Simulation summary

Calculations on the reaction WCl4* + H2 → WHCl3* + HCl on amorphous HfO$_2$ slab (OH density 6.7 nm⁻²) after WCl$_5$ → WCl$_4$(ads) + Cl(ads) (1.19 nm² supercell, gas pressure 10 Pa) with transition-state theory on HSE06-D3(BJ)//r2SCAN+rVV10 (remark: not checked against measurements; one patch of a glass that a learned potential made) yield a log10 of the site-normalized net reaction rate in s⁻¹ at 150 °C, with competing channels neglected of -12.1, a log10 of the site-normalized net reaction rate in s⁻¹ at 250 °C, with competing channels neglected of -9.3, a log10 of the site-normalized net reaction rate in s⁻¹ at 350 °C, with competing channels neglected of -7.4 and a log10 of the site-normalized net reaction rate in s⁻¹ at 450 °C, with competing channels neglected of -6.0.
Calculations on the reaction Hf(MeCp)2Me2 → HfC7H10* + C6H7* + CH3* (in which further bonds part too; Hf(MeCp)2Me2 = dimethylbis(methylcyclopentadienyl)hafnium) on bare Ru(0001) (1.57 nm² cell) with r2SCAN+rVV10 (remark: this method missed its lab check on barriers; a higher saddle may lie on the way; a lower path may exist; other bonds change too; the adsorbed molecule has a nearly broken bond; the saddle may be that of another motion) yield a barrier height measured from the adsorbed state of 0.10 eV.